Calculated properties

Q: What does HSEsol give for Pb4SnS4Se (I4mm, tetragonal)?
A: The theoretical Eg^dir is 0.641 eV.

Q: What does DFT-PBEsol give for the (0001) surface of hexagonal Na3Sb (P63/mmc) (14.2 Å film)?
A: The average nearest-neighbour interatomic distance is 3.089 Å, the z_max − z_min of the slab's atomic positions is 12.36 Å and the minimum nearest-neighbour distance is 3.065 Å.

Task: estimate the PBE+D3(BJ) result for bismuth vanadium selenide (BiVSe4) (P2/m, monoclinic) (remark: doubtful: the cell's symmetry or starting geometry may have kept it from a lower structure).
Answer: density of electronic states g(E) within roughly 0.2 eV on either side of the Fermi level 0.534 states/eV per atom, near-EF spin polarization 46.08 % and maximum spin magnetic moment on a single atom 0.650 μB

Q: What does DFT-PBE give for BAlIn2Sb2As2 (Amm2, orthorhombic) (remark: doubtful: it includes the strain energy of another functional's geometry)?
A: The formation energy referenced to the Amm2 phases of BAl3Sb2As2 and BIn3Sb2As2 is -1.206 meV per atom.

Q: What does DFT-PBEsol give for mercury incorporated on the titanium sublattice (Hg_{Ti}) (site 2 of 2) in titanium carbide (Ti4C3) (R-3m, rhombohedral) (1 of 16 replaced)?
A: The substitutional energy is 3.51 eV.

Task: estimate the DFT (LDA) result for the (010) surface of B3N2P (Cm) (8.0 Å film) (remark: doubtful: it includes the strain energy of another functional's geometry).
Answer: E_surf 1.92 J/m^2

Task: estimate the DFT-PBE result for a (001)-oriented surface of ε-FeSi (d_slab = 8.9 Å) (remark: doubtful).
Answer: average nearest-neighbour interatomic distance 2.304 Å, z_max − z_min of the slab's atomic positions 7.440 Å and minimum nearest-neighbour distance 2.279 Å

Task: estimate the WC result for selenium incorporated on the sulfur sublattice (Se_{S}) (site 3 of 4) in molybdenum rhenium sulfide (MoReS4) (P-1, triclinic) (1 of 16 replaced) (remark: doubtful: it includes the strain energy of another functional's geometry).
Answer: substitutional energy 0.32 eV

Q: What does DFT-PBE give for Li3Al2GaO6 (C2/m)?
A: The compression modulus is 135 GPa.

Q: What does r2SCAN+D3(BJ) give for phosphorus incorporated on the tellurium sublattice (P_{Te}) (site 1 of 4) in MoTe4Br (P-1, triclinic) (1 of 16 replaced)?
A: The substitutional energy is 1.01 eV.

Task: estimate the PET-OMAD-S (machine-learned potential) result for a neutral missing sodium atom (v_{Na}) in Na2Ti2Sb2O (I4/mmm, tetragonal) (35-atom cell, chemical potentials of the pure elements).
Answer: formation enthalpy 0.84 eV

Task: estimate the DFT-PBE result for potassium magnesium zinc fluoride (K2MgZnF6) (Fm-3m, cubic) (remark: doubtful).
Answer: hole effective mass mh* harmonically averaged over directions 4.589 mₑ

Task: estimate the PET-OMat-S (machine-learned potential) result for sodium zinc mercury arsenide (Na4ZnHg3As4) (I-42m, tetragonal).
Answer: mean atomic volume 24.0 Å³ per atom

Q: What does HSE06@PBE give for a (110)-oriented surface of chalcopyrite AgGaSe2 (I-42d, tetragonal) (d_slab = 8.6 Å)?
A: The E_vac − E_CBM is 4.20 eV.

Q: What does DFT-PBEsol give for a (001)-oriented surface of GeSiN2O (P21, monoclinic) (d_slab = 19.2 Å)?
A: The theoretical Eg^dir is 3.038 eV.

Q: What does rSCAN give for the (10-10) surface of wurtzite GaP (P63mc) (13.3 Å film)?
A: The IP is 5.54 eV.
In the lab, GaP (F-43m) shows an ionisation energy of 6 eV (approximate).

Q: What does DFT-PBE give for Ti4HfRuC2N4 (C2, monoclinic) (remark: doubtful)?
A: The density of electronic states g(E) within roughly 0.4 eV on either side of the Fermi level is 0.524 states/eV per atom.

Task: estimate the DFT-PBE result for As substituting for Si (next to 3 Pb and 1 Si) in PbSi3 (R3m) (4.76% As) (remark: doubtful).
Answer: density of electronic states g(E) within roughly 0.4 eV on either side of the Fermi level 0.174 states/eV per atom

Q: What does optB88-vdW give for the Pd-Ag-Cu-Sn compound Pd3Ag2CuSn2 (Pmm2, orthorhombic)?
A: The density of electronic states g(E) within roughly 0.4 eV on either side of the Fermi level is 0.395 states/eV per atom.

Task: estimate the PBE+D3 result for the (110) surface of RbKCl2 (P4/mmm) (19.7 Å film).
Answer: theoretical Eg^dir 4.764 eV

Q: What does DFT-PBEsol give for a neutral Te vacancy (next to 2 Cd and 2 Hg) in Cd2HgTe3 (I-4m2) (30-atom cell)?
A: The average outward movement of the atoms coordinating the defect site is -0.133 Å and the maximum change in position of a host atom is 0.953 Å.

Task: estimate the DFT-PBE result for a neutral missing oxygen atom (v_{O}) (site 2 of 2) in magnesium zinc oxide (MgZnO2) (Cmmm, orthorhombic) (32 atoms/cell).
Answer: average outward movement of the atoms coordinating the defect site -0.074 Å and maximum change in position of a host atom 0.266 Å

Task: estimate the WC result for BaSrZrTiO6 (F-43m, cubic) (remark: doubtful: the cell and its end members may not have kept one structure).
Answer: formation energy referenced to the Fm-3m phases of Ba2ZrTiO6 and Sr2ZrTiO6 3.801 meV per atom

Q: What does DFT-PBEsol give for WMoSi4 (Imma)?
A: The formation energy is -0.53 eV/atom.